Crystal; Symmetry; Case; Functional; Electron affinity [eV]
orthorhombic AlGaIn3Sb5; Imm2; (100) slab, 6.8 Å thick; HSE06; 4.40
orthorhombic Cd5S3Se2; Immm; (100) slab, 3.9 Å thick; r²SCAN; 3.83
MgCd4S3Se2; R3m; (11-20) surface, 8.3 Å film; HISS; 3.78
tetragonal Cl4Pa; I41/amd; (001) slab, 5.6 Å thick; HSE06; 4.07
orthorhombic Mg2SSe2Zn; Cmc21; (100) slab, 12.3 Å thick; rev-vdW-DF2; 3.79
RaRhF6; R-3m; (11-20) surface, 3.8 Å film; PBEsol; 6.48
YWN3; C2/c; (001) surface, 5.8 Å film; r²SCAN; 3.42
V2CdBr6; -; sheet; HSE06+SOC; 3.02
rhombohedral MgPbS2; R-3m; (11-20) slab, 3.9 Å thick; LDA; 2.98
tetragonal AsCaFRu; P4/nmm; (100) slab, 4.0 Å thick; vdW-DF; 3.73
orthorhombic AsCuSe2; Pnma; isolated sheet, thickness 1 layer; LDA; 4.62
tetragonal BrCsO4; I41/amd; (001) slab, 18.5 Å thick; r2SCAN+D3(BJ); 3.38
tetragonal Hg2Mg3Se5; I-4m2; (100) slab, 8.5 Å thick; MS1; 4.23
CsLiSnCl6; P312; (11-20) surface, 13.0 Å film; r²SCAN; 4.71
trigonal BaOSZn; P3m1; (11-20) slab, 8.0 Å thick; r²SCAN; 1.56
rhombohedral N2ScY; R-3m; (10-10) slab, 3.8 Å thick; PBEsol; 1.88
beta-ITe; C2/m; isolated sheet, 2-layer slab; r2SCAN+D3(BJ); 4.86
Ga2AlP3; Cc; (010) surface, 11.6 Å film; r²SCAN; 4.19
SrCaSn; F-43m; (110) surface, 13.6 Å film; HSEsol; 2.83
orthorhombic Cd2HgTe3; Imm2; (010) slab, 13.8 Å thick; HSE06; 4.01
CuTeSeCl; P21/c; sheet, 2 layers; r2SCAN+D3(BJ); 4.42
SbSc5Se5; -; (100)-oriented slab, ca. 12 Å thick, in the ordered crystal's own setting, outermost Sc sites occupied by Bi; optB88-vdW; 3.96
AgCuAl2Se4; I-42m; (100) surface, 11.2 Å film; r2SCAN+D3(BJ); 4.84
tetragonal AlIn2N3; I-4m2; (100) slab, 6.7 Å thick; HSE06; 4.16